{"formula": "Hf2PbBaO6", "sg": "Pm, No. 6", "xc": "PBE", "remark": "doubtful: it includes the strain energy of another functional's geometry", "formation energy from the elements [eV atom⁻¹]": -3.10}
{"formula": "AlInCdO4", "sg": "R3m, No. 160", "case": "uniaxially strained by +2% along [11-20]", "xc": "PBEsol", "remark": "doubtful: the differences between the cells may be largely numerical noise or rounding", "conduction-band effective mass [m0]": 0.22}
{"formula": "ZrSi7C8", "sg": "P3m1, No. 156", "xc": "PBEsol", "crystal density [g cm⁻³]": 3.612, "mean distance to the closest neighbouring atom [Å]": 1.910, "a [Å]": 3.128, "unit-cell edge length c [Å]": 20.83, "average of the 4 shortest interatomic distances from the Zr site [Å]": 2.114}
{"formula": "CaTiMoO6", "sg": "P312", "case": "+2% uniaxial strain along [0001]", "xc": "r2SCAN", "energy difference ΔE with respect to the unstrained lattice [meV/atom]": 1.131, "stress along the uniaxial loading direction (positive for tension) [GPa]": 1.921}
{"formula": "Mg4Cd4Te7Se", "sg": "P3m1, No. 156", "xc": "PET-OMat-S (machine-learned potential)", "elastic modulus C44 [GPa]": 11.11}
{"formula": "RhCu", "sg": "Pmma", "case": "+1.2% uniaxial strain along [010]", "xc": "PBE", "magnetization M [Bohr magnetons per atom]": 0.39}
{"formula": "Al2LuLaO6", "sg": "I-42m, No. 121", "xc": "PBE", "harmonic mean of the directional hole effective masses [m0]": 1.039}
{"formula": "Ga2InN2Sb", "sg": "Imm2, No. 44", "xc": "PBEsol", "electronic density of states near the Fermi level (within about 0.2 eV) [states/eV per atom]": 0.184}
{"formula": "MoSiAs", "sg": "P4/nmm, No. 129", "xc": "PBEsol", "volume [Å3/atom]": 15.1}
{"formula": "Al5Cu3Ag2", "sg": "C2/m, No. 12", "case": "shear strain of +2.25% between the [001] and [010] directions", "xc": "PET-OMAD-S (machine-learned potential)", "energy difference ΔE with respect to the unstrained lattice [meV/atom]": 1.256, "shearing stress (τ) [GPa]": 1.189}
{"formula": "one-dimensional long-period superstructure Cu3Pd", "sg": "P4/mmm, No. 123", "case": "shear strain of +3.6% between the [001] and [100] directions", "xc": "MACE-MPA-0 (machine-learned potential)", "energy difference ΔE with respect to the unstrained lattice [meV/atom]": 4.336, "shearing stress (τ) [GPa]": 2.992}
{"formula": "PdRb2Cl4", "sg": "P4/mmm, No. 123", "xc": "PET-MAD-S 1.6 (machine-learned potential)", "volume [Å3/atom]": 32.4}
{"formula": "ordered Sn0.75Si0.25Se2", "sg": "C2/m, No. 12", "xc": "HSE06", "calculated VBM–CBM gap [eV]": 0.00}
{"formula": "CuO", "case": "sheet, at the lattice parameters of SnO", "xc": "LDA", "work function Φ [eV]": 5.14}
{"formula": "Ni2GdSi2", "sg": "I4/mmm, No. 139", "xc": "PBEsol", "volume [Å3/atom]": 14.7}
{"formula": "AgPt3", "sg": "Cmmm, No. 65", "xc": "MACE-MPA-0 (machine-learned potential)", "formation energy from the elements [eV atom⁻¹]": 0.00}
{"formula": "HfTiN2O", "sg": "Cm", "case": "+3.38% shear strain between [100] and [010]", "xc": "PBE", "remark": "doubtful: the cells may differ in a second way, such as a distortion that only some of them made, so their differences needn't come from the stated change", "conduction-band effective mass [m0]": 2.12}
{"formula": "Al2Ag2Sr", "sg": "I4/mmm, No. 139", "case": "at the lattice parameters of SrAg2Sn2", "xc": "LDA", "electronic density of states near the Fermi level (within about 0.2 eV) [states/eV per atom]": 0.565}
{"formula": "rhombohedral BaTiO3", "sg": "R3m", "case": "+1% uniaxial strain along [0001]", "xc": "PBE", "static relative permittivity": 28.7, "measured": "unstrained BaTiO3 (trigonal, R3m): static permittivity = 500 (173 to 203 K, approximate, below 1e8 Hz)"}
{"formula": "Co6HfGe6", "sg": "P6/mmm, No. 191", "case": "under biaxial strain of +1.2% in the (0001) plane", "xc": "PET-OMat-S (machine-learned potential)", "energy difference ΔE with respect to the unstrained lattice [meV/atom]": 3.833, "⟨σ∥⟩ (tension positive) [GPa]": 3.770}
{"formula": "ScAsSe2Te", "sg": "R3m, No. 160", "xc": "LDA", "calculated VBM–CBM gap [eV]": 0.54}
{"formula": "NiCo2Ir", "sg": "P4/mmm, No. 123", "xc": "PET-OMat-S (machine-learned potential)", "remark": "not the ground state", "K0 [GPa]": 154}
{"formula": "ordered W0.5Mo0.5N", "sg": "P-6m2, No. 187", "case": "P-6m2 site ordering, fraction of unlike pairs = 62%", "xc": "LAK", "remark": "doubtful: it includes the strain energy of another functional's geometry", "E_rel (reference: P-6m2 ordering, 25% unlike pairs) [meV/atom]": 9.907}
{"formula": "cotunnite-type BaH2", "case": "uniaxially strained by +1.2% along [100]", "xc": "PBEsol", "calculated VBM–CBM gap [eV]": 2.54}
{"formula": "Nb4Ta2CN2", "sg": "C2, No. 5", "case": "uniaxially strained by -1% along [001]", "xc": "r2SCAN", "electronic density of states near the Fermi level (within about 0.2 eV) [states/eV per atom]": 0.304, "energy difference ΔE with respect to the unstrained lattice [meV/atom]": 1.571, "stress along the uniaxial loading direction (positive for tension) [GPa]": -3.742}
{"formula": "SnSe2", "case": "sheet, in-plane uniaxial ε = -1.2%, ⊥ shortest lattice translation", "xc": "HSE06@PBE", "calculated minimum direct band gap [eV]": 1.740}
{"formula": "Re2MoO9", "sg": "Cmmm", "xc": "PBE", "crystal density [g cm⁻³]": 5.621, "mean distance to the closest neighbouring atom [Å]": 1.896, "a [Å]": 7.397, "b-axis lattice constant [Å]": 12.88, "unit-cell edge length c [Å]": 3.798, "average of the 6 shortest interatomic distances from the Re site [Å]": 1.898}
{"formula": "Sc2YLaO6", "sg": "R32, No. 155", "xc": "HSE06", "calculated VBM–CBM gap [eV]": 5.64}
{"formula": "GaBN2", "sg": "R3m, No. 160", "xc": "LDA", "elastic modulus C13 [GPa]": 119.3, "elastic modulus C33 [GPa]": 684.2, "elastic modulus C44 [GPa]": 138.3, "Poisson's ratio from the Hill-averaged bulk and shear moduli": 0.266, "hardness (Vickers, empirical estimate) [GPa]": 21.41, "longitudinal wave velocity of the polycrystalline aggregate [km s⁻¹]": 9.121}
{"formula": "shandite SnInCo3S2", "xc": "HSE06", "remark": "doubtful: the step to a band edge, which was taken from another method's bands, may not hold here", "calculated minimum direct band gap [eV]": 1.007}
{"formula": "Sn6Ge2SSe5Te2", "sg": "Pm, No. 6", "xc": "r2SCAN", "harmonic mean of the directional hole effective masses [m0]": 0.512}
{"formula": "FeCr2AuO4", "sg": "C2/m, No. 12", "xc": "HSE06", "maximum site-projected spin moment [μ_B]": 3.021}